{"formula": "Ca2CrMgN4", "sg": "Pmn21", "xc": "r²SCAN shifted to the HSE06 gap", "theoretical absorption onset relative to the band gap [eV]": 0.17, "direct absorption onset at α = 10 μm⁻¹ [eV]": 3.01, "direct optical absorption coefficient α at λ = 589 nm [per μm]": 0.00, "ideal solar cell efficiency η (thickness L = 0.5 μm, direct absorption) [%]": 7.0}
{"formula": "In2ScZr", "sg": "Pmmm", "xc": "DFT-r2SCAN", "V/N [Å^3/atom]": 22.1}
{"formula": "C15H13Cl2N3O5", "sg": "Cc", "xc": "r²SCAN+rVV10", "effective hole mass along a direction tilted 3° from the normal to the a–b plane [mₑ]": 9.3, "hole mass along the b-axis [mₑ]": 26}
{"formula": "C16H13ClINO", "sg": "P-1", "xc": "r²SCAN+rVV10", "hole mass mh at 4 degrees from [011] [mₑ]": 2.5, "mh* (13° from a*) [mₑ]": 7.3, "hole mass mh at 14 degrees from [01−1] [mₑ]": 11}
{"formula": "Mg6InSn2", "sg": "Immm", "xc": "DFT-r2SCAN", "n(In 5s) per atom summed over filled states": 1.6, "band center ε_5s − EF of occupied In states [eV]": -5.62, "n(In 5p) per atom summed over filled states": 3.2, "band center ε_5p − EF of occupied In states [eV]": -2.88, "n(Sn 5s) per atom summed over filled states": 1.8, "band center ε_5s − EF of occupied Sn states [eV]": -7.38}
{"formula": "T′-La4Ni3O8", "xc": "r²SCAN+U", "electron DOS effective mass [mₑ]": 2.7, "Nc at room temperature [cm^-3]": 1.1e+20, "separation between the lowest conduction band and the next one of the same spin [eV]": 0.09, "effective hole mass [mₑ]": 8.8, "hole density-of-states effective mass [mₑ]": 7.2, "effective valence band density of states (300 K) [cm^-3]": 4.9e+20}
{"formula": "AsCl2Na5S4", "sg": "Amm2", "xc": "r²SCAN+rVV10", "electron effective mass [mₑ]": 1.50}
{"formula": "Cu8GaAl2", "sg": "C2/m", "xc": "DFT-r2SCAN", "n(Cu 3d) per atom summed over filled states": 9.7, "band center ε_3d − EF of occupied Cu states [eV]": -3.54, "n(Ga 4s) per atom summed over filled states": 1.3, "band center ε_4s − EF of occupied Ga states [eV]": -7.23, "n(Ga 4p) per atom summed over filled states": 2.8, "band center ε_4p − EF of occupied Ga states [eV]": -4.06}